Calculated properties

PBEsol (partly with r2SCAN force constants) + T-matrix and Boltzmann transport predicts that interstitial Na in beta-Si3N4 in P63/m (charge +1, no free-carrier scattering, 1e20 defects/cm³, averaged over directions) (remark: the same calculation in r2SCAN missed its lab check on dopants that give free carriers; the defect's scattering is probably a little low; this method makes the pure crystal's conductivity far too high; rough, as an atom is too loosely held to be harmonic) has a lattice thermal conductivity at 300 K (with only the defect's force-constant change, as if it had no mass) of 118 W/(m K).

HSE06 (partly with r2SCAN force constants) + T-matrix and Boltzmann transport predicts that a Li interstitial in rutile SnO₂ (+1 charge state, 1 × 10²⁰ defects per cm³, excluding scattering by free carriers, isotropic average) (remark: the same calculation in r2SCAN missed its lab check on dopants that give free carriers; the defect's scattering is probably a little low) has a lattice thermal conductivity at 300 K (with only the defect's force-constant change, as if it had no mass) of 40.9 W/(m K).